{"compound": "Na₃AlAs₂", "space_group": "Ibam", "system": "neutral Vac(Al), 48-atom cell, from the pure elements", "method": "DFT (PBEsol)", "remark": "doubtful", "E_form [eV]": 3.57}
{"compound": "GaB₄P₅", "space_group": "R3m", "system": "Al(Ga), 1 in 4", "method": "r²SCAN+SOC", "remark": "doubtful: it includes the strain energy of another functional's geometry", "substitution energy E_sub [eV]": -0.32}
{"compound": "WPd12Sn3", "space_group": "P4/mmm", "system": "neutral W-on-Pd antisite (site 1 of 5), 32-atom cell", "method": "r2SCAN meta-GGA", "average nearest-neighbor outward relaxation at the defect site [angstrom]": 0.012, "largest atomic shift in the host crystal [angstrom]": 0.039}
{"compound": "MoMnGaC", "space_group": "P6₃mc", "system": "N(C), 1 in 8", "method": "DFT (PBEsol)", "substitution energy E_sub [eV]": -0.56}
{"compound": "LaCoSb₂", "space_group": "P4/nmm", "system": "(101) surface, 11.9 Å film", "method": "DFT (PBEsol)", "magnetic moment per atom [μB per atom]": 0.12}
{"compound": "Sr2Ti2AsSbOF2", "space_group": "I4mm", "system": "(100) surface, 4.0 Å film", "method": "HISS+SOC", "calculated smallest valence-to-conduction band gap at the same k-point [eV]": 0.829}
{"compound": "FeNi₅", "space_group": "Pmmm", "method": "PET-OMat-S (machine-learned potential)", "incompressibility [GPa]": 183}
{"compound": "Fr₂Pd₃Te₄", "space_group": "Fmmm", "method": "PET-MAD-S 1.6 (machine-learned potential)", "cell volume per atom [Å3/atom]": 35.8}